First-principles data

- Y2RuIr3Ga4 [P-4m2]: DFT-r2SCAN shear modulus 24.0 GPa, Young's modulus 68.4 GPa, Poisson ratio 0.42, density 10.4 g/cm³, hydrostatic bulk modulus 145 GPa, universal anisotropy index 1.4
- In(SH)S [Pmn21]: r²SCAN shifted to the HSE06 gap refractive index at 589 nm (along a) 2.72, refractive index at 589 nm (along b) 2.87, refractive index at 589 nm (along c) 2.81
- MgNb5O8 [P4/m]: DFT-r2SCAN mean Bader charge (Mg) 1.83 e, mean Bader charge (Nb) 1.74 e, mean Bader charge (O) -1.31 e
- Hf2TiC2 [C2/m]: DFT-r2SCAN elastic constant (C44) 117 GPa, elastic constant (C55) 133 GPa, elastic constant (C66) 129 GPa, elastic constant (C15) 19.1 GPa, elastic constant (C25) 4.9 GPa, elastic constant (C35) -6.6 GPa
- Zr3PtP [Cmcm]: DFT-r2SCAN permittivity at 633 nm (ε1) -5.4, permittivity at 633 nm (ε2) 21
- Ce6NbO12 [R-3]: DFT-HSE06 sizes of the largest moments within atomic spheres (Ce) 0.78 μB
- Sc7Al [Fm-3m]: DFT-r2SCAN shear modulus 33.8 GPa, Young's modulus 85.2 GPa, Poisson ratio 0.26, density 3.02 g/cm³, hydrostatic bulk modulus 59.1 GPa, universal anisotropy index 1.9
- CaMg30MnO32 [P4/mmm]: r²SCAN+U nearest neighbours (Mg–O) 2.01 Å, nearest neighbours (Mn–O) 2.16 Å, nearest neighbours (Ca–O) 2.22 Å
- FeRhI6 [P-31m]: r²SCAN+U+rVV10 shifted to the HSE06 gap calculated onset above band gap 0.18 eV, onset of direct absorption at 10 per μm 1.85 eV, direct absorption at 589 nm 27 per μm, efficiency of an ideal solar cell 0.5 μm thick by direct absorption 24.8 %
- TiPt2Zn2 [C2/m]: DFT-r2SCAN colour CIELAB (L*) 79, colour CIELAB (a*) 0.00, colour CIELAB (b*) 1, colour CIELAB (C*) 1
- BaSr2CoO5 [I4/mcm]: r²SCAN+U bulk over shear modulus 1.71, longitudinal sound speed 5.35 km/s, transverse sound speed 3.07 km/s, mean sound speed 3.41 km/s, Debye temperature 408 K, minimum lattice thermal conductivity 1.0 W/(m K)
- MnTi3S6 [P-31c]: DFT-r2SCAN volume 18.3 Å³ per atom